Task: estimate the r2SCAN meta-GGA result for a neutral Al-on-Ti antisite (next to 10 Al and 2 Ti) in Ti3Al7 in P-1 (30-atom cell).
Answer: density of states N(E) averaged over approximately E_F ± 0.4 eV 0.437 states/eV per atom

Q: What does SCAN+rVV10 give for a phosphorus substitutional on boron (P_B) (site 2 of 3) in hexagonal Mg2Al3B10 in P6/mmm, no. 191 (2.5% P)?
A: The density of states N(E) averaged over approximately E_F ± 0.4 eV is 0.097 states/eV per atom.

Task: estimate the DFT (PBEsol) result for an aluminum substitutional on manganese (Al_Mn) in B2 NiMn (1 in 16).
Answer: density of states N(E) averaged over approximately E_F ± 0.4 eV 0.811 states/eV per atom, spin polarization near the Fermi level -41.11 %, total magnetic moment per cell 63.8 Bohr magnetons and largest on-site spin moment 3.411 Bohr magnetons

Q: What does DFT-LDA give for Hf substituting for Ti (site 1 of 3) in Ti5Ga2N3 in R-3m (20% Hf)?
A: The density of states N(E) averaged over approximately E_F ± 0.4 eV is 0.462 states/eV per atom.

Q: What does r²SCAN+SOC give for a gallium substitutional on aluminum (Ga_Al) in tetragonal Ni2CuAl in I4/mmm, no. 139 (1 in 8)?
A: The density of states N(E) averaged over approximately E_F ± 0.4 eV is 0.377 states/eV per atom.

Task: estimate the mBEEF result for an antimony substitutional on silicon (Sb_Si) (next to 6 Ni and 2 Si) in monoclinic PtNi3Si4 in P2_1/m, no. 11 (1 in 16).
Answer: density of states N(E) averaged over approximately E_F ± 0.4 eV 0.303 states/eV per atom

Task: estimate the DFT (PBEsol) result for a sulfur substitutional on carbon (S_C) in orthorhombic PuNiC2 in Amm2, no. 38 (6.25% S).
Answer: density of states N(E) averaged over approximately E_F ± 0.4 eV 1.524 states/eV per atom, spin polarization near the Fermi level 75.09 %, total magnetic moment per cell 42.77 Bohr magnetons and largest on-site spin moment 4.551 Bohr magnetons

Q: What does r²SCAN+SOC give for BaCaN4 in C2?
A: The density of states N(E) averaged over approximately E_F ± 0.4 eV is 0.469 states/eV per atom.